Computed values

inverse spinel Mg2TiO4 [Imma], neutral Mg-on-Ti antisite, 28-atom cell
functional: WC
net spin moment of the cell: 1.998 μB
largest spin moment on one atom: 0.193 μB

Cs2AsTe3 [P21/c], point defect V_As^×, 24-atom cell
functional: PBEsol
net spin moment of the cell: 1 μB
largest spin moment on one atom: 0.155 μB

AgCN4H4 [P-1], point defect V_H^× (site 4 of 4), 40-atom cell
functional: r2SCAN+D3(BJ)-ATM
net spin moment of the cell: 1 μB

Ruddlesden-Popper Ba2ZrO4 [I4/mmm], Gd substituting for Zr, 1 in 5
functional: r2SCAN
net spin moment of the cell: 6 μB
largest spin moment on one atom: 6.659 μB